Computed values

[r2SCAN] PdRe3 (space group P63/mmc): λ⟨ω²⟩ (r2SCAN) = 100 meV², logarithmic average phonon frequency ω_log = 17.7 meV
[r2SCAN] L12 YAl3 (space group Pm-3m): λ⟨ω²⟩ (r2SCAN) = 177 meV², logarithmic average phonon frequency ω_log = 24.1 meV
[r2SCAN] AgBa2O2Cl2 (space group I4/mmm): λ⟨ω²⟩ (r2SCAN) = 362 meV², α²F-weighted log-average phonon energy from r2SCAN = 29.3 meV
[r2SCAN] L11 CuPt: λ⟨ω²⟩ (r2SCAN) = 45 meV², α²F-weighted log-average phonon energy from r2SCAN = 15.1 meV